Calculated properties

silanol-terminated SiO2 (α-cristobalite, (101) face) with 4.9 single ≡Si–OH sites per nm², C atom (in C7H11NZr; bonded to 3 H and N; one of 2 alike) of the adsorbed product of the step O-Zr(C5H5)(NMe2)2* + H → O-Zr(C5H5)(NMe2)* + HNMe2 (earlier: ZrCp(NMe2)3 binds at O-H and loses NMe2 as HNMe2), coverage 0.61 per nm²
functional: r2SCAN on r2SCAN+rVV10 geometries
remark: the product may have lower forms
ground-state QTAIM charge of C: 0.34 e
Bader atomic charge q(C) in the core-hole final state, hole charge counted: -0.76 e
core-hole-induced increase in the adsorbate's Bader electron count (overestimates CT): 0.10

intermediate in the gas-phase formation of NbHI4 and Al(CH3)2I from NbI5 and AlH(CH3)2 via ligand exchange, singlet, with both the old and the new bonds
functional: r2SCAN-D4//ωB97X-D3(BJ)
remark: not checked against measurements
enthalpy at 298 K with respect to the infinitely separated reactants: -128.8 kJ mol⁻¹